First-principles data

Formula	Symmetry	Case	Functional	Remark	Result
α-AlF₃(01-12) decorated with a single added AlF₃ unit	-	ligand transfer F* + Zn(acac)2 → acac* + ZnF(acac), which hands acac to the added Al atom (originally bonded to 5 F), A = 1.92 nm² per surface cell	rev-vdW-DF2//r2SCAN+rVV10	r2SCAN+rVV10 missed its lab check on barriers; a higher saddle may lie on the way; a lower path may exist; a more strongly bound state lies off this path; the barrier may be largely the molecule's release from another site; the product has a lower form; the products lie above the transition state; the saddle covers only part of the step	overall barrier (largest rise from any state to a later one, desorption included) 2.06 eV
amorphous HfO2 with 6.7 OH per nm², then modified (added HF: 6.7 per nm²)	-	recoil ejection of H2O from the surface, kick along the outward normal to the group H2O as a whole, which has no covalent bonds to the surface and whose H is outermost, 1.19 nm² cell at 0 K	PBEsol on r2SCAN geometries	not checked against measurements; a learned potential made the glass	frozen-atom removal energy (to take neutral H2O far away with every atom frozen) 1.13 eV
zinc blende CSi	-	platinum on the silicon site, 3C polytype, charge 0, spin 1, about Cs symmetry, nucleus: C with 4 Si at 1.88 to 1.89 Å, 4.76 Å from the atom with the most spin, mean of 4 alike, the higher in isotropic coupling's size of 2 such	PBEsol on HSE06 geometries	the ground state is unsure	isotropic ¹³C hyperfine coupling a 6.21 MHz; axial ¹³C hyperfine coupling b (A∥ = a + 2b) 0.73 MHz; net spin on the atom (in its Voronoi cell) 0.014 electrons
amorphous SiO2 with 4.1 OH per nm²	-	band of the Si-O stretch of OH bonded to Si (mixed with the motion of the slab's own bonds; the lower in wavenumber of 2 such; 4 modes per cell) at the reacting site before the step O-H* + SiMe3(NEt2) → O-SiMe2(NEt2)* + CH4, 1.5 nm² cell	r2SCAN+rVV10	such values missed their lab check in r2SCAN+rVV10; one small patch, and a learned potential made the glass	harmonic wavenumber of the band's lowest mode 917 cm-1; harmonic wavenumber of the band's highest mode 998 cm-1; harmonic wavenumber (as seen by a field normal to the surface) 992 cm-1; harmonic wavenumber (as seen by a field parallel to the surface) 952 cm-1
heavily Ce-doped α-Ga₂O₃ (R-3c), [Ce] = 6.5×10²⁰ cm⁻³ (1.56% of Ga sites)	-	periodically repeated neutral dopants, lattice constants fixed at the undoped r2SCAN values, no SOC	TASK on r2SCAN geometries	not checked against measurements; dopant states pin the Fermi level, so the carrier count is an estimate	computed mean energy of the majority-spin impurity band in the gap (above the valence band edge) 0.16 eV; computed bottom of the majority-spin impurity band in the gap (above the valence band edge) 0.14 eV; computed top of the majority-spin impurity band in the gap (above the valence band edge) 0.18 eV; filling of the majority-spin impurity band in the gap 100 %; share on Ce of the majority-spin impurity band in the gap 7 %; share on Ce's neighbors of the majority-spin impurity band in the gap 46 %
(2×2)-O_hcp/Ru(0001) at θ_O = 0.25	-	C atom (in C8H20N2Si; bonded to 3 H and C; C-C 1.52 Å) of reacted SiH2(NHtBu)2 (split into C8H20N2Si (on O and Ru) and 2 × H (on Ru)), adsorption density 0.57 nm⁻²	PBEsol ΔSCF on r2SCAN+rVV10 geometries	not checked against measurements; other products may be lower	core-level C 1s binding-energy shift (relative to C bonded to 3 H and C in gaseous SiH2(NHtBu)2, after adding the adsorbate-free surface's work function) -0.62 eV
BP	#216	P-on-B substitution in the P core of the 30° partial dislocation (Shockley type), Burgers vector 1/6⟨112⟩, line along ⟨110⟩, glide plane (111), core structure: glide set, with its core atoms paired along the line, one defect per 12.8 Å of line	HSE06 on r2SCAN geometries	not checked against measurements	most stable charge state (at the core, Fermi level at mid-gap) 0.00 e; most stable charge state (in the bulk, Fermi level at mid-gap) 2 e; transition level above the bulk valence band (+2/+1, at the core) 0.26 eV; transition level above the bulk valence band (+1/0, at the core) 0.79 eV; transition level above the bulk valence band (0/-1, at the core) 1.57 eV; transition level above the bulk valence band (+2/+1, in the bulk) 1.25 eV
a-In–Ga–Zn–O with cation ratio In:Ga:Zn = 10:1:1	-	O atom (bonded to 3 In; 3.18 Å from the defect) at an O vacancy holding one H (charge +1; as H on metal; the missing O was bonded to 1 In, 1 Ga and 1 Zn; nearest metals Ga at 1.8 Å, Zn at 2.0 Å, In at 2.2 Å, In at 3.3 Å and In at 3.7 Å)	r2SCAN	not checked against measurements; a learned potential made the glass; the structure isn't a minimum in HSE06; without the cell's charged background, about 0.2 eV higher per unit of positive charge; with the core hole its sign may differ	initial-state O 1s binding-energy shift (relative to its element's mean in the defect-free film) -0.60 eV; initial-state O 1s binding-energy shift (relative to the same atom without the defect) 0.20 eV
the gas-phase dissociative electron attachment e⁻ + SiF3(OtBu) → SiF2(OtBu)⁻ + F	-	-	CCSD(T)//ωB97X-D3(BJ)	not checked against measurements	thermochemical threshold energy at 0 K 5.14 eV
baddeleyite (O₂Zr)	-	fluorine on the oxygen site neighboring gallium on the zirconium site, charge -1, spin 1/2, on the O site with 3 Zr at a mean 2.09 Å, about C1 symmetry, nucleus: O with 3 Zr at 2.08 to 2.18 Å, 2.48 Å from the atom with the most spin	HSE06	this charge is never the stable one	isotropic ¹⁷O hyperfine coupling a -38.8 MHz; axial ¹⁷O hyperfine coupling b (A∥ = a + 2b) -3.15 MHz; quadrupole coupling eQVzz/h of ¹⁷O 0.25 MHz; field-gradient asymmetry η 0.46; net spin on the atom (in its Voronoi cell) 0.040 electrons; net s spin on the atom (in its PAW sphere) 0.004 electrons
NTa	#189	platinum impurity atoms dissolved, chemical potentials bounded by the elemental phases or spontaneous vacancy formation, competing compounds not considered	optB86b-vdW on r2SCAN geometries	the same calculation in r2SCAN missed its lab check; may not be converged with the cell's size; this route is in doubt	equilibrium activation energy of diffusion by Ta vacancies, from its most stable site (Ta-rich) 6.36 eV; equilibrium activation energy of diffusion by Ta vacancies, from its most stable site (N-rich) 3.68 eV
enol tautomer of acetylacetone on pristine IrO₂(110)	-	molecularly adsorbed at 0.83 per nm²	r2SCAN+rVV10	the thin slab distorts; at best metastable, as a reacted form is lower in r2SCAN+rVV10	net Bader charge on the adsorbate 0.42 e; work function change on adsorption -0.89 eV
polar orthorhombic (Pca21) ZrO₂ with Ce on 6.25% of the cation sites	-	ε = +3% (biaxial), (001) film, Zr₃₀Ce₂O₆₄ SQS supercell, uniform P reversal, spacer and polar layers trading places	HSE06 on r2SCAN+rVV10 geometries	-	computed band gap (at the transition state) 3.85 eV
zinc-blende GaP	F-43m	Ba on Ga's site	G0W0 from r2SCAN + r2SCAN relaxation energies	not converged with the cell's size; not checked against measurements	transition level above valence band (+1/0) 0.60 eV; transition level above valence band (0/-1) 1.17 eV
water-induced Si–Si bond scission in the Si(SiH₃)(OH)₂-SiH₃ cluster model of silicon in aqueous solution	-	1 extra explicit H2O, pure water, associative mechanism	r2SCAN-D4/SMD//B3LYP-D4	this method missed its lab check	Gibbs energy barrier at 25 °C (largest rise from the reactants or any minimum reached first) 106.7 kJ/mol; log10 of the Eyring rate per bond in s⁻¹ (25 °C, in pure water) -5.9
amorphous In-Zn oxide (In:Zn = 1:5)	-	O atom (neighbours Zn at 1.91 Å (which has 2 O), Zn at 2.00 Å (4 O), Zn at 2.09 Å (4 O), In at 2.24 Å (6 O); 2.84 Å from the defect) at an O vacancy (charge 0; the missing O was bonded to 1 In and 3 Zn; nearest metals Zn at 1.3 Å, Zn at 1.5 Å, Zn at 2.1 Å, In at 2.6 Å and In at 3.4 Å)	LAK ΔSCF on r2SCAN geometries	not checked against measurements; a learned potential made the glass; includes a lasting rearrangement of the glass	core-level O 1s binding-energy shift (relative to its element's mean in the defect-free film) 0.20 eV
a shorted capacitor of tetragonal (P4mm) KNbO3 (001) between Ir-ended IrAl(001) electrodes	-	16 cation planes thick, ending in NbO2 below and KO above, CsCl-type IrAl strained to fit the film, abrupt single-domain model, polarized toward the top interface	HSE06 band edges on the r2SCAN+rVV10 line-up	this method missed its lab check; the electrode is strained by up to 6.1%; sensitive to the k-mesh; carriers spilled into the film in r2SCAN+rVV10, so barriers and fields reflect a pinned band edge, not the interface	electron barrier (interface that the polarization points away from) 0.35 eV; electron barrier (interface that the polarization points toward) -0.09 eV; hole barrier (interface that the polarization points away from) 2.56 eV; hole barrier (interface that the polarization points toward) 3.00 eV
Zn₂SnO₄ (P₄₁₂₂) with Ti replacing 12.5% of the Sn atoms, i.e. 1.5×10²¹ Ti atoms per cm³	-	periodically repeated neutral dopants, lattice constants fixed at the undoped r2SCAN values, no SOC	HSE06 on r2SCAN geometries	not checked against measurements	shift of the valence band edge on doping (aligned at the host's cores) 0.005 eV; spectral weight kept by the valence band edge 98 %; share of the valence band edge on Ti 0.2 %; shift of the conduction band edge on doping (aligned at the host's cores) 0.164 eV; spectral weight kept by the conduction band edge 95 %; share of the conduction band edge on Ti 0.6 %
interstitial Ti in amorphous HfSiO₄	-	q = +3, average of the lowest-energy sites of the cells	r2SCAN	a learned potential made the glass	Bader charge of Ti 2.03 e; net spin moment 1 μB
gas-phase reaction GeH₄ + CH₃SH → GeH₃SCH₃ + H₂	-	-	transition-state theory with Eckart tunneling on r2SCAN-D4//ωB97X-D3(BJ)	the same calculation in ωB97M-V missed its lab check on rates	log10 of the rate constant in cm³ molecule⁻¹ s⁻¹ (100 °C, high-pressure limit) -38.4; log10 of the rate constant in cm³ molecule⁻¹ s⁻¹ (200 °C, high-pressure limit) -33.3; log10 of the rate constant in cm³ molecule⁻¹ s⁻¹ (300 °C, high-pressure limit) -29.7; log10 of the rate constant in cm³ molecule⁻¹ s⁻¹ (400 °C, high-pressure limit) -27.1
amorphous In-Ga-O with In:Ga = 2:1	-	O atom (of a hydroxyl; neighbours In at 2.09 Å (which has 6 O), In at 2.32 Å (6 O), In at 2.39 Å (7 O); H at 0.986 Å; 0.99 Å from the defect) at interstitial H (charge -1; as a hydroxyl; nearest metals In at 2.1 Å, In at 2.4 Å, In at 2.4 Å, In at 2.7 Å and In at 2.8 Å)	r2SCAN	not checked against measurements; a learned potential made the glass; the structure isn't a minimum in HSE06; it may ionize in a larger cell; metals trap two of the electrons, and in HSE06 such forms are almost never as stable as charge +1; without the cell's charged background, about 0.2 eV higher per unit of positive charge; with the core hole its sign may differ	initial-state O 1s binding-energy shift (relative to its element's mean in the defect-free film) 0.64 eV; initial-state O 1s binding-energy shift (relative to the same atom without the defect) 1.00 eV
GaN	-	magnesium on the gallium site neighboring zinc on the gallium site, charge 0, spin 1, about Cs symmetry, nucleus: Zn with 4 N at 1.97 to 2.08 Å, part of the defect, 2.08 Å from the atom with the most spin	r2SCAN on HSE06 geometries	probably depends on the cell's size; the isotropic part lacks core polarization	isotropic ⁶⁷Zn hyperfine coupling a -25.9 MHz; axial ⁶⁷Zn hyperfine coupling b (A∥ = a + 2b) 1.97 MHz
C on O's site with added H near the interface of amorphous SiO2 on amorphous InGaZnO4	-	2.2 Å into the amorphous InGaZnO4 from interface 2	r2SCAN	one site in one model; one charge is only metastable; the glass itself may hold the carrier; the passivant doesn't stay bonded at the defect; includes a wider rearrangement of the stack; an unsure charge correction; the same calculation in HSE06 missed its lab check	transition level above valence band of amorphous InGaZnO4 (+7/+5) 2.07 eV; transition level above valence band of amorphous InGaZnO4 (+7/-1) 1.88 eV
vacancy on the Ga site near the interface of SiO₂ on both polar surfaces of GaN	-	3.9 Å into the GaN from interface 2 (N-face (000-1) GaN against SiO₂), site bonded to 4 N	HSE06	one site in one model; a metastable level; the defect moves or rebonds away from this site; not converged with the cell's size; an unsure charge correction; this method missed its lab check	transition level above valence band of GaN (+3/+2) 1.20 eV; transition level below conduction band of GaN (+3/+2) 2.01 eV; transition level above valence band of amorphous SiO2 (+3/+2) 2.27 eV; transition level below conduction band of amorphous SiO2 (+3/+2) 5.20 eV